Calculations on the Al-H pair (Al on Cu's site and interstitial H) in Cu in Fm-3m (108-site supercell, 4.00 Å apart, sharing 1 host neighbour, H beside 6 Cu) with RPBE on rescaled r2SCAN geometries (remark: not checked against measurements) yield a pair binding energy (positive when binding is favorable) of 0.006 eV.